Computed values

HSE06 gives a neutral vacant La site (3-fold site) in lanthanum phosphide (La₃P₂) in R3̄m, #166 (35-atom simulation cell) a density of electronic states g(E) within roughly 0.4 eV on either side of the Fermi level of 0.658 states/eV per atom. r2SCAN+SOC gives a neutral Ca antisite on the Ba site in Ba₂Sr₂Ca₃ intermetallic in R3̄m, #166 (28-atom simulation cell) a density of electronic states g(E) within roughly 0.4 eV on either side of the Fermi level of 1.406 states/eV per atom. r²SCAN gives a Pt atom occupying a Ge lattice site in orthorhombic Cu₂GeSe₃ in Imm2, #44 (sublattice concentration 1/5) a density of electronic states g(E) within roughly 0.4 eV on either side of the Fermi level of 0.279 states/eV per atom. r²SCAN gives a neutral Ni vacancy (9-fold site) in Pt3Ni3Ge4 in Amm2 (30-atom cell) a density of electronic states g(E) within roughly 0.4 eV on either side of the Fermi level of 0.397 states/eV per atom. rev-vdW-DF2 predicts that Zr substituting for Mg in AlB2-type MgB2 in P6/mmm (1 in 24) has a density of electronic states g(E) within roughly 0.4 eV on either side of the Fermi level of 0.211 states/eV per atom. GAM predicts that iridium platinum germanide (IrPtGe₂) in P2₁/m, #11 has a density of electronic states g(E) within roughly 0.4 eV on either side of the Fermi level of 0.208 states/eV per atom. r2SCAN+D3(BJ)-ATM gives a neutral vacant Si site (site 2 of 2) in NbSi₄C₅ in I4̄m2, #119 (50-atom simulation cell) a density of electronic states g(E) within roughly 0.4 eV on either side of the Fermi level of 0.222 states/eV per atom. LDA predicts that a P atom occupying a N lattice site (4-fold site) in Ba₅NbN₄F₂ in Amm2, #38 (sublattice concentration 1/16) has a density of electronic states g(E) within roughly 0.4 eV on either side of the Fermi level of 0.208 states/eV per atom.